Simulation summary

## Fe-doped polar orthorhombic Hf0.5Zr0.5O2 (Pca2₁) with Fe on 18.8% of cation sites and charge-compensating vacancies on 4.69% of O sites, stress-free, single Hf13Zr13Fe6O61 special quasirandom structure, lowest-barrier path found without constraints for polarization reversal in 32 formula units
HSE06 on r²SCAN+rVV10 geometries results
remark: not checked against measurements; the path passes a structure below both polar states; the saddle is unconfirmed
polarization reversal barrier: 15.2 meV per formula unit

## polar orthorhombic (space group No. 29) Hf0.5Zr0.5O2 co-substituted with Al (12.5% of cation sites) and Ce (6.25% of cation sites) plus compensating O-site vacancies (3.12% of O sites), fully relaxed, one Hf13Zr13Al4Ce2O62 SQS, uniform shift-across (SA) switching path through Pbcm, O passing through the cation planes
HSE06 on r²SCAN+rVV10 geometries results
remark: not checked against measurements
polarization reversal barrier: 195.4 meV per formula unit

## ZrO2 (Pca2₁) doped with Ge at 6.25% of the cation sublattice, (001) film, 0% biaxial strain, Zr30Ge2O64 SQS cell, homogeneous polarization switching with polar and spacer layers interchanged
r²SCAN+rVV10 results
remark: not checked against measurements
polarization reversal barrier: 15.8 meV per formula unit
ΔE between final and initial polarization states, E_final − E_initial, with dopants kept on their original sites: 0.0 meV per formula unit
switched charge density along c divided by two (P_s): 42.9 μC cm⁻²

## ZrO2 (polar orthorhombic, No. 29) doped with Y and Ta on 6.25% and 6.25% of the cation sites respectively, (001) film, in-plane biaxial strain 0%, a single quasi-random Zr28Y2Ta2O64 configuration, best (lowest) unconstrained path found for reversing P in 32 f.u.
HSE06 on r²SCAN+rVV10 geometries results
remark: not checked against measurements; its saddle is one of uniform reversal
polarization reversal barrier: 31.3 meV per formula unit

## wurtzite GaN, (0001) film at -1% biaxial strain, lowest unconstrained path found for polarization reversal in 48 formula units
DFT (r2SCAN) results
remark: not checked against measurements
polarization reversal barrier: 127.6 meV per formula unit

## hexagonal wurtzite GaN with a cation-site Be fraction of 8.33% and an anion-site O fraction of 8.33%, stress-free, single Ga44Be4N44O4 special quasirandom structure, lowest-barrier path found without constraints for polarization reversal in 48 formula units
HSE06 on r²SCAN+rVV10 geometries results
remark: not checked against measurements
polarization reversal barrier: 106.1 meV per formula unit

## HfO2 (polar orthorhombic, No. 29) doped with Y and Ta on 3.12% and 3.12% of the cation sites respectively, stress-free, single Hf30YTaO64 special quasirandom structure, lowest-barrier path found without constraints for polarization reversal in 32 formula units
DFT (PBEsol) results
remark: not checked against measurements
polarization reversal barrier: 57.4 meV per formula unit

## Pca21-phase Hf0.5Zr0.5O2 with tin on 6.25% of its cation sites and charge-uncompensated vacancies on 1.56% of its O sites, stress-free, single Hf15Zr15Sn2O63 special quasirandom structure, lowest-barrier path found without constraints for polarization reversal in 32 formula units
DFT (LDA) results
remark: not checked against measurements; may be too low; the saddle is unconfirmed; a path that begins at a vacancy wasn't tried
polarization reversal barrier: 47.1 meV per formula unit

## wurtzite AlN with Zn on 8.33% of the cation sites and O on 8.33% of the anion sites, stress-free, one quasi-random Al44Zn4N44O4 cell, uniform polarization reversal through the layered hexagonal structure
DFT (LDA) results
remark: not checked against measurements
polarization reversal barrier: 195.0 meV per formula unit
ΔE between final and initial polarization states, E_final − E_initial, with dopants kept on their original sites: 7.3 meV per formula unit

## polar orthorhombic (Pca21) HfO2 with Al on 3.12% of the cation sites and Nb on 3.12% of the cation sites, stress-free, one quasi-random Hf30AlNbO64 cell, uniform polarization reversal with oxygen crossing the cation planes, through Pbcm
DFT (LDA) results
remark: not checked against measurements
polarization reversal barrier: 156.3 meV per formula unit
ΔE between final and initial polarization states, E_final − E_initial, with dopants kept on their original sites: -1.6 meV per formula unit
switched charge density along c divided by two (P_s): 69.6 μC cm⁻²

## Ni-doped polar orthorhombic HfO2 (Pca2₁) with Ni on 6.25% of cation sites and charge-compensating vacancies on 3.12% of O sites, zero pressure, single Hf30Ni2O62 SQS realization, uniform (no nucleation or domain walls) switching through the tetragonal phase
r²SCAN+rVV10 results
remark: not checked against measurements; the tetragonal structure is distorted
polarization reversal barrier: 62.4 meV per formula unit
ΔE between final and initial polarization states, E_final − E_initial, with dopants kept on their original sites: 7.8 meV per formula unit
switched charge density along c divided by two (P_s): 46.1 μC cm⁻²

## wurtzite Al0.67Sc0.33N with 16.7% La on the cation sublattice, (0001) film, in-plane biaxial strain +2%, a single quasi-random Al24Sc16La8N48 configuration, best (lowest) unconstrained path found for reversing P in 48 f.u.
DFT (PBEsol) results
remark: not checked against measurements
polarization reversal barrier: 24.9 meV per formula unit

## Ca-doped polar orthorhombic HfO2 (Pca2₁) with Ca on 3.12% of cation sites and charge-compensating vacancies on 1.56% of O sites, (001) film, -1% biaxial strain, Hf31CaO63 SQS cell, homogeneous polarization switching with polar and spacer layers interchanged
DFT (PBEsol) results
remark: not checked against measurements
polarization reversal barrier: 73.6 meV per formula unit
ΔE between final and initial polarization states, E_final − E_initial, with dopants kept on their original sites: 21.2 meV per formula unit
switched charge density along c divided by two (P_s): 53.2 μC cm⁻²

## Hf0.5Zr0.5O2 (Pca2₁) doped with Ti at 9.38% of the cation sublattice, zero stress, single Zr15Hf14Ti3O64 SQS cell, homogeneous polarization switching with polar and spacer layers interchanged
DFT (PBEsol) results
remark: not checked against measurements; another path to the same state is lower
polarization reversal barrier: 65.2 meV per formula unit

## Co-doped polar orthorhombic ZrO2 (Pca2₁) with Co on 3.12% of cation sites and charge-compensating vacancies on 1.56% of O sites, stress-free, single Zr31CoO63 special quasirandom structure, lowest-barrier path found without constraints for polarization reversal in 32 formula units
DFT (LDA) results
remark: not checked against measurements
polarization reversal barrier: 23.8 meV per formula unit

## polar orthorhombic (space group No. 29) HfO2 co-substituted with Gd (12.5% of cation sites) and Ge (6.25% of cation sites) plus compensating O-site vacancies (3.12% of O sites), stress-free, single Hf26Gd4Ge2O62 special quasirandom structure, lowest-barrier path found without constraints for polarization reversal in 32 formula units
DFT (r2SCAN) results
remark: not checked against measurements
polarization reversal barrier: 118.4 meV per formula unit